Computed values

| crystal | symmetry | theory | result | experiment |
|---|---|---|---|---|
| YTe | P4/nmm | HSE | computed band gap 0.0 eV | YTe (Fm-3m): band gap 0 eV (a metal, no gap) |
| Sc6RhAs2 | P-62m | r²SCAN | electrons per atom (filled shells, Sc 3d) 1.9; band centre from the Fermi level (filled shells, Sc 3d) -1.89 eV; electrons per atom (filled shells, Rh 4d) 8.4; band centre from the Fermi level (filled shells, Rh 4d) -3.05 eV; electrons per atom (filled shells, As 4s) 1.6; band centre from the Fermi level (filled shells, As 4s) -11.62 eV | - |
| In2Ni6C | P4/mmm | r²SCAN | resistivity times mean free path along worst axis 16.5 ×10⁻¹⁶ Ω m²; spin polarisation of current 35 % | - |
| BiLa4Te3 | Cmmm | r²SCAN+rVV10 | mean Bader basin volume (La) 24.9 Å³; mean Bader basin volume (Bi) 45.7 Å³; mean Bader basin volume (Te) 43.2 Å³ | - |
| Mg2Sn9O13 | C2/m | r²SCAN | plasma frequency 3.18 eV; rms Fermi velocity 11.4 ×10⁵ m/s; resistivity times mean free path 55.7 ×10⁻¹⁶ Ω m²; lowest plasma frequency 0.07 eV; highest plasma frequency 5.50 eV; resistivity times mean free path along best axis 18.6 ×10⁻¹⁶ Ω m² | - |
| Pt8InGa2 | C2/m | r²SCAN | states at Fermi level with spin-orbit coupling 0.56 per eV per atom | - |
| CH6Cl3HgN | P32 | r²SCAN+rVV10 | volume 14 Å³ per atom | - |
| Ni3TiSc2 | Immm | r²SCAN | elastic constant (C11) 165 GPa; elastic constant (C12) 96.1 GPa; elastic constant (C13) 90.8 GPa; elastic constant (C22) 175 GPa; elastic constant (C23) 113 GPa; elastic constant (C33) 173 GPa | - |
| CoBrF2 | C2/m | HSE | computed band gap 0.0 eV | - |
| Ga3ZnPd4La2 | P-4m2 | r²SCAN | width of hyperbolic range 0.00 eV; mean interband ε2 from 800 to 2500 nm 39 | - |
| Ga3Au4MgCa2 | P-4m2 | r²SCAN | states at Fermi level with spin-orbit coupling 0.41 per eV per atom | - |
| Sc3Te4 | Cmmm | r²SCAN+rVV10 | resistivity times mean free path along worst axis 31.1 ×10⁻¹⁶ Ω m² | - |
| SnAu6Pd12 | R-3 | r²SCAN | computed band gap 0.0 eV | - |
| Nb2PbF11 | Ibam | r²SCAN | field gradient Vzz (Pb) 2.32 ×10²¹ V/m²; field gradient's asymmetry (Pb) 0.96; field gradient Vzz (Nb) -8.69 ×10²¹ V/m²; field gradient's asymmetry (Nb) 0.88; quadrupole coupling size (Nb) 67.2 MHz; highest NQR line (Nb) 10.5 MHz | - |
| KSnO(AsO4) | Pna21 | r²SCAN | nearest neighbours (As–O) 1.68 Å; nearest neighbours (Sn–O) 1.99 Å; nearest neighbours (K–O) 2.73 Å | - |
| Ba4TeS3 | Cmmm | r²SCAN+rVV10 | elastic constant (C11) 72.4 GPa; elastic constant (C12) 14.3 GPa; elastic constant (C13) 38.8 GPa; elastic constant (C22) 96.3 GPa; elastic constant (C23) 15.1 GPa; elastic constant (C33) 72.2 GPa | - |
| PtRuMnV | Pmmm | r²SCAN | volume 14 Å³ per atom | - |
| AmAgBaS3 | C2/m | r²SCAN+rVV10 | mean Bader charge (Ag) 0.39 e; mean Bader charge (Ba) 1.46 e; mean Bader charge (Am) 1.72 e; mean Bader charge (S) -1.19 e | - |
| Fe5Co3 | Im-3m | r²SCAN | mean Bader basin volume (Fe) 11.1 Å³; mean Bader basin volume (Co) 11.9 Å³ | - |
| antiperovskite RhMn3N | - | r²SCAN | interband ε2 (3 eV) 17; interband ε2 (5 eV) 6.8 | - |
| Nb5Si3 | P63/mcm | r²SCAN | mean Bader charge (Nb) 0.80 e; mean Bader charge (Si) -1.34 e | - |
| SnPtTh | F-43m | r²SCAN | electrons per atom (filled shells, Th 6d) 2.8; band centre from the valence band top (filled shells, Th 6d) -2.29 eV; electrons per atom (filled shells, Th 5f) 0.5; band centre from the valence band top (filled shells, Th 5f) -2.19 eV; electrons per atom (filled shells, Pt 5d) 8.8; band centre from the valence band top (filled shells, Pt 5d) -3.41 eV | - |
| Na2CsAs | Pmmn | r²SCAN+rVV10 | energy above hull 4 meV/atom; cohesive energy 2.04 eV/atom; density 3.18 g/cm³ | - |
| CrCu3F8 | C2 | r²SCAN+U | mean Bader basin volume (Cu) 10.9 Å³; mean Bader basin volume (Cr) 7.4 Å³; mean Bader basin volume (F) 14.3 Å³ | - |